Calculated properties

RPBE ΔSCF on r²SCAN+rVV10 geometries gives a surface Ti atom (bonded to 10 Si, and to Ru of the adsorbate; 2.1 Å below the adsorbate-free surface's top heavy atom) beside reacted RuO4 (split into O3Ru (on Si and Ti) and O (on Si and Ti)) on pristine C54 TiSi2(001) (coverage 0.64 per nm²) (remark: its lab check passed, but had no case like this; the thin slab distorts; the surface is metastable, as it has a lower form; other products may be lower) a Ti 2p3/2 core-level shift with respect to the substrate line of 0.32 eV. r²SCAN ΔSCF on r²SCAN+rVV10 geometries predicts that a surface Ti atom (bonded to 5 N, and to Cl of the adsorbate; 0.1 Å below the adsorbate-free surface's top heavy atom; one of 3 alike) beside intact adsorbed Si(nPr)Cl3 on pristine TiN (100) facet (coverage 0.86 per nm²) (remark: its lab check passed, but had no case like this; at best metastable, as a reacted form is lower; a bond of the surface opens) has a Ti 2p3/2 core-level shift with respect to the substrate line of 0.09 eV, a Ti 2p3/2 XPS shift due to initial-state effects, measured from the substrate's own peak of 0.20 eV and a Ti 2p3/2 final-state shift vs. the substrate line of -0.11 eV.